one added water molecule (whole or as two hydroxyls) in amorphous Ga-Zn oxide (Ga:Zn = 1:1), at a site beside a void where it rests at charge 0 as two hydroxyls, with O bonded to Zn at 1.96 Å, Zn at 2.02 Å, Zn at 2.14 Å, and O bonded to Zn at 1.95 Å, Zn at 1.99 Å, Zn at 2.35 Å by HSE06 (remark: a learned potential made the glass; not checked against measurements, and a related check on crystals missed; one site in one model) => ΔE(molecule → 2 OH) -0.13 eV
one added water molecule (whole or as two hydroxyls) in amorphous In-Zn oxide (In:Zn = 1:5), at a site beside a void where it rests at charge 0 as two hydroxyls, with O bonded to Zn at 1.98 Å, Zn at 2.01 Å, In at 2.25 Å, and O bonded to Zn at 1.98 Å, In at 2.24 Å by r2SCAN (remark: a learned potential made the glass; not checked against measurements, and a related check on crystals missed; one site in one model) => ΔE(molecule → 2 OH) -0.85 eV
one added water molecule (whole or as two hydroxyls) in amorphous InGaZnO4 (cooled at 270 K/ps), at a site beside a void where it rests at charge 0 as two hydroxyls, with O bonded to Ga at 1.85 Å, In at 2.09 Å, and O bonded to Zn at 1.96 Å, Zn at 2.01 Å, Zn at 2.15 Å by HSE06 (remark: a learned potential made the glass; not checked against measurements, and a related check on crystals missed; one site in one model) => ΔE(molecule → 2 OH) -1.34 eV
water interstitial (H2O or 2 OH) in amorphous In-Ga-Zn oxide of atomic ratio In:Ga:Zn = 1:3:6, at a site beside a void where it rests at charge 0 as two hydroxyls, with O bonded to Ga at 1.94 Å, Zn at 1.97 Å, Zn at 2.25 Å, and O bonded to Zn at 1.95 Å, Zn at 1.97 Å by HSE06 (relaxed in HSE06) (remark: a learned potential made the glass; not checked against measurements, and a related check on crystals missed; one site in one model) => ΔE(molecule → 2 OH) 0.00 eV
one added water molecule (whole or as two hydroxyls) in amorphous In2O3, at a site beside a void where it rests at charge 0 as two hydroxyls, with O bonded to In at 2.15 Å, In at 2.17 Å, In at 2.19 Å, and O bonded to In at 2.14 Å, In at 2.17 Å by HSE06 (remark: a learned potential made the glass; not checked against measurements, and a related check on crystals missed; one site in one model) => ΔE(molecule → 2 OH) -0.95 eV
one added water molecule (whole or as two hydroxyls) in amorphous In-Zn oxide (In:Zn = 1:2), at a site beside a void where it rests at charge 0 as two hydroxyls, with O bonded to Zn at 1.95 Å, In at 2.19 Å, Zn at 2.29 Å, and O bonded to Zn at 1.96 Å, Zn at 1.98 Å, Zn at 2.46 Å by HISS (remark: a learned potential made the glass; not checked against measurements, and a related check on crystals missed; one site in one model) => ΔE(molecule → 2 OH) -1.32 eV
water interstitial (H2O or 2 OH) in amorphous In-Ga-Zn oxide of atomic ratio In:Ga:Zn = 1:1:2, at a site beside a void where it rests at charge 0 as two hydroxyls, with O bonded to Ga at 1.89 Å, Zn at 2.05 Å, and O bonded to Ga at 1.91 Å, In at 2.11 Å by r2SCAN (remark: a learned potential made the glass; not checked against measurements, and a related check on crystals missed; one site in one model; includes a lasting rearrangement of the glass) => ΔE(molecule → 2 OH) -0.27 eV
one added water molecule (whole or as two hydroxyls) in amorphous In-Ga-Zn oxide (In:Ga:Zn = 3:2:1), at a site beside a void where it rests at charge 0 as two hydroxyls, with O bonded to Ga at 1.92 Å, In at 2.19 Å, In at 2.40 Å, and O bonded to In at 2.07 Å, In at 2.13 Å by r2SCAN (remark: a learned potential made the glass; not checked against measurements, and a related check on crystals missed; one site in one model) => ΔE(molecule → 2 OH) -0.64 eV
one added water molecule (whole or as two hydroxyls) in amorphous In-Ga oxide (In:Ga = 3:1), at a site beside a void where it rests at charge 0 as two hydroxyls, with O bonded to In at 2.15 Å, In at 2.24 Å, In at 2.39 Å, and O bonded to In at 2.24 Å, In at 2.27 Å by HISS (remark: a learned potential made the glass; not checked against measurements, and a related check on crystals missed; one site in one model) => ΔE(molecule → 2 OH) -0.16 eV
one added water molecule (whole or as two hydroxyls) in amorphous In-Ga-Zn oxide (In:Ga:Zn = 2:1:3), at a site beside a void where it rests at charge 0 as two hydroxyls, with O bonded to Zn at 1.92 Å, Zn at 2.01 Å, In at 2.25 Å, and O bonded to Zn at 1.92 Å, Zn at 2.06 Å, Zn at 2.20 Å by DD-PBE0 (remark: a learned potential made the glass; not checked against measurements, and a related check on crystals missed; one site in one model) => ΔE(molecule → 2 OH) -0.39 eV
one added water molecule (whole or as two hydroxyls) in amorphous In-Zn oxide (In:Zn = 1:1), at a site beside a void where it rests at charge 0 as two hydroxyls, with O bonded to Zn at 1.96 Å, In at 2.11 Å, and O bonded to In at 2.22 Å, In at 2.23 Å, In at 2.55 Å by HSE06 (remark: a learned potential made the glass; not checked against measurements, and a related check on crystals missed; one site in one model) => ΔE(molecule → 2 OH) -0.49 eV
one added water molecule (whole or as two hydroxyls) in amorphous In-Ga-Zn oxide (In:Ga:Zn = 1:4:1), at a site beside a void where it rests at charge 0 as two hydroxyls, with O bonded to Ga at 2.01 Å, In at 2.11 Å, and O bonded to Ga at 1.93 Å, In at 2.33 Å by r2SCAN (remark: a learned potential made the glass; not checked against measurements, and a related check on crystals missed; one site in one model) => ΔE(molecule → 2 OH) -0.57 eV
one added water molecule (whole or as two hydroxyls) in amorphous Ga-Zn oxide (Ga:Zn = 2:1), at a site beside a void where it rests at charge 0 as two hydroxyls, with O bonded to Ga at 1.87 Å, Zn at 2.06 Å, and O bonded to Ga at 1.88 Å, Zn at 2.05 Å by HISS (remark: a learned potential made the glass; not checked against measurements, and a related check on crystals missed; one site in one model) => ΔE(molecule → 2 OH) -0.13 eV
one added water molecule (whole or as two hydroxyls) in amorphous In-Zn oxide (In:Zn = 2:1), at a site beside a void where it rests at charge 0 as two hydroxyls, with O bonded to Zn at 2.05 Å, In at 2.16 Å, In at 2.22 Å, and O bonded to Zn at 1.93 Å, In at 2.12 Å by DD-PBE0 (remark: a learned potential made the glass; not checked against measurements, and a related check on crystals missed; one site in one model) => ΔE(molecule → 2 OH) -0.22 eV
water interstitial (H2O or 2 OH) in amorphous In-Ga-Zn oxide of atomic ratio In:Ga:Zn = 2:1:1, at a site beside a void where it rests at charge 0 as two hydroxyls, with O bonded to In at 2.14 Å, In at 2.14 Å, and O bonded to Zn at 2.06 Å, In at 2.12 Å by HISS (remark: a learned potential made the glass; not checked against measurements, and a related check on crystals missed; one site in one model) => ΔE(molecule → 2 OH) -0.38 eV
one added water molecule (whole or as two hydroxyls) in amorphous In-Zn oxide (In:Zn = 1:3), at a site beside a void where it rests at charge 0 as two hydroxyls, with O bonded to Zn at 2.05 Å, Zn at 2.10 Å, In at 2.15 Å, and O bonded to Zn at 2.04 Å, Zn at 2.08 Å, Zn at 2.10 Å by HSE06 (remark: a learned potential made the glass; not checked against measurements, and a related check on crystals missed; one site in one model) => ΔE(molecule → 2 OH) -0.46 eV
one added water molecule (whole or as two hydroxyls) in amorphous In-Ga-Zn oxide (In:Ga:Zn = 10:1:1), at a site beside a void where it rests at charge 0 as two hydroxyls, with O bonded to In at 2.26 Å, In at 2.32 Å, In at 2.33 Å, and O bonded to In at 2.15 Å, In at 2.18 Å by HSE06 (remark: a learned potential made the glass; not checked against measurements, and a related check on crystals missed; one site in one model) => ΔE(molecule → 2 OH) -0.75 eV
one added water molecule (whole or as two hydroxyls) in amorphous Ga-Zn oxide (Ga:Zn = 5:1), at a site beside a void where it rests at charge 0 as two hydroxyls, with O bonded to Ga at 1.97 Å, Ga at 2.08 Å, Ga at 2.11 Å, and O bonded to Ga at 1.86 Å, Ga at 2.15 Å by HISS (remark: a learned potential made the glass; not checked against measurements, and a related check on crystals missed; one site in one model) => ΔE(molecule → 2 OH) -0.18 eV
one added water molecule (whole or as two hydroxyls) in amorphous In-Ga-Zn oxide (In:Ga:Zn = 1:1:4), at a site beside a void where it rests at charge 0 as two hydroxyls, with O bonded to Zn at 2.06 Å, Zn at 2.07 Å, Zn at 2.14 Å, and O bonded to Ga at 2.02 Å, Zn at 2.03 Å, Zn at 2.24 Å by DD-PBE0 (remark: a learned potential made the glass; not checked against measurements, and a related check on crystals missed; one site in one model) => ΔE(molecule → 2 OH) -0.61 eV
water interstitial (H2O or 2 OH) in amorphous In-Ga-Zn oxide of atomic ratio In:Ga:Zn = 3:1:1, at a site beside a void where it rests at charge 0 as two hydroxyls, with O bonded to In at 2.20 Å, In at 2.21 Å, In at 2.42 Å, and O bonded to Ga at 1.88 Å, In at 2.16 Å by HSE06 (relaxed in HSE06) (remark: a learned potential made the glass; not checked against measurements, and a related check on crystals missed; one site in one model) => ΔE(molecule → 2 OH) -0.94 eV
one added water molecule (whole or as two hydroxyls) in amorphous In-Ga oxide (In:Ga = 1:2), at a site beside a void where it rests at charge 0 as two hydroxyls, with O bonded to Ga at 1.85 Å, Ga at 2.02 Å, and O bonded to Ga at 1.84 Å, Ga at 1.87 Å by HISS (remark: a learned potential made the glass; not checked against measurements, and a related check on crystals missed; one site in one model) => ΔE(molecule → 2 OH) -1.53 eV
water interstitial (H2O or 2 OH) in amorphous In-Ga-Zn oxide of atomic ratio In:Ga:Zn = 4:1:1, at a site beside a void where it rests at charge 0 as two hydroxyls, with O bonded to Ga at 1.86 Å, In at 2.19 Å, and O bonded to Zn at 2.10 Å, In at 2.25 Å, In at 2.27 Å by HSE06 (remark: a learned potential made the glass; not checked against measurements, and a related check on crystals missed; one site in one model) => ΔE(molecule → 2 OH) -0.58 eV
one added water molecule (whole or as two hydroxyls) in amorphous In-Ga oxide (In:Ga = 2:1), at a site beside a void where it rests at charge 0 as two hydroxyls, with O bonded to Ga at 2.00 Å, In at 2.18 Å, In at 2.24 Å, and O bonded to In at 2.27 Å, In at 2.27 Å, In at 2.39 Å by HISS (remark: a learned potential made the glass; not checked against measurements, and a related check on crystals missed; one site in one model) => ΔE(molecule → 2 OH) -1.39 eV
water interstitial (H2O or 2 OH) in amorphous In-Ga-Zn oxide of atomic ratio In:Ga:Zn = 2:1:2, at a site beside a void where it rests at charge 0 as a whole molecule, with O bonded to Zn at 2.07 Å by HSE06 (remark: a learned potential made the glass; not checked against measurements, and a related check on crystals missed; one site in one model) => ΔE(molecule → 2 OH) -0.02 eV
additional H2O unit in noncrystalline Ga$_{2}$O$_{3}$ (present as the molecule or as two hydroxyl species), at a site beside a void where it rests at charge 0 as a whole molecule, with O bonded to Ga at 2.20 Å by HISS (remark: a learned potential made the glass; not checked against measurements, and a related check on crystals missed; one site in one model) => ΔE(molecule → 2 OH) -0.04 eV
water interstitial (H2O or 2 OH) in amorphous In-Ga-Zn oxide of atomic ratio In:Ga:Zn = 2:3:1, mean over sites next to voids by r2SCAN (remark: a learned potential made the glass; not checked against measurements, and a related check on crystals missed) => ΔE(molecule → 2 OH) -0.57 eV
water interstitial (H2O or 2 OH) in amorphous In-Ga-Zn oxide of atomic ratio In:Ga:Zn = 4:2:3, at a site beside a void where it rests at charge 0 as two hydroxyls, with O bonded to Zn at 1.93 Å, Ga at 1.96 Å, and O bonded to Ga at 1.92 Å, Zn at 1.97 Å, In at 2.44 Å by r2SCAN (remark: a learned potential made the glass; not checked against measurements, and a related check on crystals missed; one site in one model) => ΔE(molecule → 2 OH) -0.79 eV
water interstitial (H2O or 2 OH) in amorphous In-Ga-Zn oxide of atomic ratio In:Ga:Zn = 1:2:1, at a site beside a void where it rests at charge 0 as two hydroxyls, with O bonded to Zn at 2.02 Å, Ga at 2.05 Å, Ga at 2.05 Å, and O bonded to Zn at 2.03 Å, In at 2.12 Å by HSE06 (remark: a learned potential made the glass; not checked against measurements, and a related check on crystals missed; one site in one model) => ΔE(molecule → 2 OH) -0.45 eV